First-principles data

According to PBE, a neutral missing Ta atom (site 1 of 2) in rhombohedral LiAgTa2O6 (lithium silver tantalum oxide) (R3) (relative to the pure elements, supercell of 40 atoms) (remark: doubtful: it includes the strain energy of another functional's geometry) has a defect formation energy of 12.57 eV.
At the r²SCAN level, a neutral interstitial H atom in tetragonal ordered In0.875Al0.125N (P-42m) (relative to the pure elements, supercell of 32 atoms) (remark: doubtful: it includes the strain energy of another functional's geometry) shows a defect formation energy of 0.82 eV.
At the PBEsol level, a neutral missing Si atom in orthorhombic ordered Sn0.5Si0.5O2 (Cmmm) (relative to the pure elements, supercell of 24 atoms) shows a defect formation energy of 13.51 eV.
At the r²SCAN level, neutral Zn on the Si site in rhombohedral zinc silicon nitride (R3m) (-1.2% biaxial strain in the (0001) plane of the ordered structure, 28-atom supercell, referenced to the pure elements) (remark: doubtful: it includes the strain energy of another functional's geometry) shows a defect formation energy of 1.88 eV.
According to revPBE+D3, a neutral interstitial Li atom in orthorhombic Al3PAs2 (C222) (relative to the pure elements, supercell of 24 atoms) (remark: doubtful: it includes the strain energy of another functional's geometry) has a defect formation energy of 0.41 eV.
According to LDA, neutral Ag on the Cu site (next to 2 Ag, 7 Al and 3 Cu) in monoclinic AgCu4Al5 intermetallic (Cm) (relative to the pure elements, supercell of 30 atoms) (remark: doubtful: it includes the strain energy of another functional's geometry) has a defect formation energy of 0.32 eV.
At the MACE-MPA-0 (machine-learned potential) level, a neutral missing Ti atom (site 1 of 2) in hexagonal ZnTi4SiC2 (P-6m2) (relative to the pure elements, supercell of 32 atoms) shows a defect formation energy of 4.46 eV.
According to r²SCAN, a neutral missing Hf atom in rhombohedral Hf2CO (R-3m) (relative to the pure elements, supercell of 28 atoms) has a defect formation energy of 1.81 eV.
According to LDA, neutral Ge on the Si site (site 2 of 4) in trigonal ordered Ge0.5Si2Sn0.5C2 (P3m1) (relative to the pure elements, supercell of 30 atoms) (remark: doubtful: it includes the strain energy of another functional's geometry) has a defect formation energy of 0.90 eV.
According to r²SCAN, a neutral missing Zn atom in trigonal ordered Cd0.5Zn0.5S (P3m1) (relative to the pure elements, supercell of 36 atoms) (remark: doubtful: it includes the strain energy of another functional's geometry) has a defect formation energy of 4.50 eV.
According to PET-OMat-S (machine-learned potential), a neutral Ti vacancy in TiTaSi4 (P21/m) (24-atom cell, from the pure elements) has a defect formation energy of 2.43 eV.
At the r2SCAN+rVV10 level, a neutral Al-on-Mg antisite in MgMo4Al (C2/m) (36-atom cell, from the pure elements) (remark: doubtful: it includes the strain energy of another functional's geometry) shows a defect formation energy of -1.55 eV.